DFT results

## first-order saddle point of the gas-phase silylation reaction Sb(N(CH3)2)3 + SiH4 -> Sb(N(CH3)2)2(SiH3) + HN(CH3)2, singlet pathway
ωB97X-D3(BJ) results
breaking Sb–N bond length: 2.14 Å
Sb-N Mayer bond order (breaking bond): 0.67
breaking H–Si bond length: 1.96 Å
H-Si Mayer bond order (breaking bond): 0.63
distance between the Sb and Si atoms of the bond being made: 3.50 Å
Mayer bond order of the forming Sb-Si bond: 0.14